WC predicts that Co2NiCu in I4/mmm has a density of states within about 0.2 eV of the Fermi level of 1.201 states/eV per atom, a mean Fermi velocity of 2.599 10⁵ m/s, a spin polarisation near the Fermi level of -72.79 % and a largest spin moment on one atom of 1.717 μB.

vdW-DF gives trigonal Ge₂As₂Te₅ in #156 (P3m1 chemical order, 14% hetero-pairs) a density of states within about 0.4 eV of the Fermi level of 0.280 states/eV per atom.